Relaxed structures from a DFT study of the ligand transfer F* + Si(CH3)4 → CH3* + SiF(CH3)3, which hands CH3 to a top Hf atom (originally bonded to 6 F) on amorphous HfF4

They can include metastable forms and reference structures, such as a clean host or a free molecule. Learned potentials proposed many of the starting structures, and made any amorphous part.

A slab (C4F84H12Hf21Si), relaxed in r2SCAN+rVV10 with the first 41 atoms held:
122
Lattice="11.8 0 0 0 11.8 0 0 0 30" pbc="T T F"
F 5.717 9.584 6
F 1.492 7.548 6.907
F 9.397 2.659 7.144
F 1.214 11.111 7.293
F 5.964 4.958 7.647
F 2.848 3.16 7.697
F 9.274 11.02 7.718
F 5.382 11.571 7.737
F 3.58 6.214 7.822
F 3.494 8.928 7.803
Hf 5.394 9.531 7.841
F 5.854 7.575 8.051
F 11.416 1.073 8.326
F 5.754 2.096 8.572
F 0.294 3.442 8.555
F 7.288 9.639 8.612
F 8.407 6.707 8.658
Hf 2.073 7.484 8.687
Hf 10.201 2.698 8.822
F 10.072 4.825 8.817
F 11.653 7.276 8.796
F 3.118 0.094 8.944
F 1.584 5.478 9.087
Hf 5.205 5.897 9.073
Hf 1.021 11.507 9.11
F 1.482 9.423 9.271
Hf 2.189 3.504 9.42
Hf 8.826 10.73 9.517
Hf 5.036 0.693 9.615
F 9.318 0.978 9.594
F 9.474 8.8 9.646
Hf 9.971 6.732 9.745
F 4.931 10.3 9.732
F 11.016 10.793 9.744
F 8.427 3.249 9.844
F 3.878 7.447 9.807
F 1.375 1.622 9.867
F 7.02 11.754 9.894
F 3.743 4.77 10.005
F 3.712 2.307 10.123
F 6.196 4.356 10.172
F 6.28 6.859 10.521
F 10.864 2.768 10.879
F 1.663 7.308 10.863
F 10.919 5.333 10.995
F 1.729 11.217 11.123
F 6.026 1.934 11.168
F 11.099 7.78 11.227
F 1.287 3.814 11.309
F 8.692 6.669 11.339
F 4.174 0.223 11.483
Hf 7.343 3.41 11.543
F 7.397 8.922 11.517
F 9.027 11.049 11.597
F 8.417 1.66 12.014
F 11.298 0.405 12.126
F 9.155 4.099 12.203
F 6.887 5.194 12.371
Hf 11.322 3.986 12.484
Hf 6.96 7.308 12.482
F 2.308 9.216 12.486
F 4.933 7.097 12.633
Hf 0.806 7.771 12.621
F 11.596 9.581 12.808
Hf 2.906 11.141 12.789
F 0.598 5.714 12.853
F 4.625 10.075 12.933
F 2.371 1.349 13.044
Hf 9.674 0.487 13.115
F 4.16 4.442 13.286
F 10.495 2.388 13.466
F 6.823 2.983 13.512
F 2.517 6.913 13.523
F 10.846 7.38 13.631
F 4.63 1.607 13.736
F 1.09 3.375 13.748
F 8.433 6.976 13.873
F 6.59 8.786 13.898
F 9.503 10.415 14.016
F 6.426 11.559 13.989
F 1.296 11.032 14.087
F 10.411 4.872 14.2
Hf 3.069 2.888 14.318
Hf 4.159 6.237 14.513
F 6.122 6.182 14.507
F 8.343 1.164 14.596
F 0.957 8.516 14.676
F 3.618 11.176 14.746
F 10.943 0.274 14.784
F 4.267 8.349 14.828
Hf 11.419 10.065 14.883
Hf 6.353 1.671 15.04
Hf 5.408 10.065 15.015
F 2.773 4.738 15.172
Hf 9.952 6.546 15.306
F 4.863 3.104 15.487
F 10.186 8.57 15.72
F 2.469 1.942 15.815
F 5.49 0.222 16.132
F 6.852 9.767 16.208
F 11.537 6.219 16.279
F 4.233 6.373 16.402
F 8.606 6.009 16.506
F 7.157 2.42 16.56
H 3.372 9.906 16.628
F 0.222 10.381 16.64
H 4.67 8.717 17.139
C 4.124 9.633 17.372
H 4.775 10.462 17.646
H 1.196 8.23 17.672
H 2.367 6.977 18.094
C 1.87 7.879 18.456
H 1.586 11.14 18.719
Si 3.099 9.194 18.928
H 1.254 7.6 19.314
C 2.255 10.757 19.491
H 2.978 11.539 19.732
H 4.822 7.672 19.851
C 4.305 8.567 20.205
H 5.06 9.318 20.449
H 1.657 10.572 20.387
H 3.787 8.306 21.131

A slab (C4F84H12Hf21Si), relaxed in r2SCAN+rVV10 with the first 41 atoms held:
122
Lattice="11.8 0 0 0 11.8 0 0 0 30" pbc="T T F"
F 5.717 9.584 6
F 1.492 7.548 6.907
F 9.397 2.659 7.144
F 1.214 11.111 7.293
F 5.964 4.958 7.647
F 2.848 3.16 7.697
F 9.274 11.02 7.718
F 5.382 11.571 7.737
F 3.58 6.214 7.822
F 3.494 8.928 7.803
Hf 5.394 9.531 7.841
F 5.854 7.575 8.051
F 11.416 1.073 8.326
F 5.754 2.096 8.572
F 0.294 3.442 8.555
F 7.288 9.639 8.612
F 8.407 6.707 8.658
Hf 2.073 7.484 8.687
Hf 10.201 2.698 8.822
F 10.072 4.825 8.817
F 11.653 7.276 8.796
F 3.118 0.094 8.944
F 1.584 5.478 9.087
Hf 5.205 5.897 9.073
Hf 1.021 11.507 9.11
F 1.482 9.423 9.271
Hf 2.189 3.504 9.42
Hf 8.826 10.73 9.517
Hf 5.036 0.693 9.615
F 9.318 0.978 9.594
F 9.474 8.8 9.646
Hf 9.971 6.732 9.745
F 4.931 10.3 9.732
F 11.016 10.793 9.744
F 8.427 3.249 9.844
F 3.878 7.447 9.807
F 1.375 1.622 9.867
F 7.02 11.754 9.894
F 3.743 4.77 10.005
F 3.712 2.307 10.123
F 6.196 4.356 10.172
F 6.28 6.859 10.521
F 10.864 2.768 10.879
F 1.663 7.309 10.863
F 10.918 5.333 10.995
F 1.728 11.217 11.123
F 6.027 1.934 11.169
F 11.098 7.78 11.228
F 1.286 3.812 11.309
F 8.691 6.669 11.339
F 4.173 0.224 11.483
Hf 7.343 3.411 11.543
F 7.398 8.923 11.516
F 9.027 11.049 11.597
F 8.417 1.66 12.015
F 11.299 0.405 12.127
F 9.155 4.099 12.205
F 6.887 5.194 12.371
Hf 11.323 3.986 12.484
Hf 6.96 7.309 12.48
F 2.306 9.216 12.487
F 4.931 7.099 12.632
Hf 0.805 7.77 12.621
F 11.594 9.58 12.81
Hf 2.905 11.141 12.789
F 0.601 5.713 12.85
F 4.623 10.074 12.932
F 2.371 1.348 13.047
Hf 9.674 0.487 13.115
F 4.162 4.443 13.286
F 10.497 2.388 13.467
F 6.825 2.985 13.513
F 2.517 6.915 13.525
F 10.847 7.376 13.631
F 4.63 1.611 13.735
F 1.091 3.376 13.748
F 8.434 6.979 13.873
F 6.591 8.789 13.894
F 9.501 10.416 14.015
F 6.426 11.562 13.985
F 1.297 11.031 14.089
F 10.414 4.872 14.202
Hf 3.07 2.89 14.318
Hf 4.162 6.24 14.51
F 6.125 6.19 14.504
F 8.343 1.163 14.597
F 0.955 8.515 14.678
F 3.618 11.178 14.745
F 10.942 0.273 14.785
F 4.268 8.352 14.829
Hf 11.417 10.065 14.885
Hf 6.353 1.673 15.04
Hf 5.41 10.067 15.013
F 2.776 4.741 15.171
Hf 9.951 6.545 15.306
F 4.864 3.104 15.488
F 10.182 8.57 15.717
F 2.472 1.946 15.817
F 5.491 0.221 16.131
F 6.856 9.77 16.203
F 11.532 6.225 16.286
F 4.239 6.374 16.399
F 8.601 6.001 16.5
F 7.157 2.419 16.561
H 3.385 9.934 16.641
F 0.219 10.379 16.642
H 4.661 8.711 17.127
C 4.135 9.635 17.377
H 1.215 8.219 17.67
H 4.805 10.446 17.658
H 2.389 6.972 18.098
C 1.887 7.872 18.457
H 1.591 11.133 18.724
Si 3.11 9.192 18.931
H 1.269 7.591 19.313
C 2.261 10.751 19.496
H 2.982 11.536 19.738
H 4.836 7.675 19.86
C 4.314 8.567 20.213
H 1.663 10.564 20.392
H 5.065 9.32 20.461
H 3.794 8.303 21.136
